Crystal  Symmetry  Case  Functional  e²qQ/h of ²⁷Al [MHz]  N↑ − N↓ in the atom's Voronoi cell [electrons]
wurtzite AlN  P63mc  Ca on Al's site next to Sc on Al's site, charge +1, spin 1, about Cs symmetry, nucleus: Al with 4 N at 1.86 to 1.90 Å, 1.9 Å from the atom with the most spin, mean of 2 alike  r2SCAN on HSE06 geometries  5.90  -0.005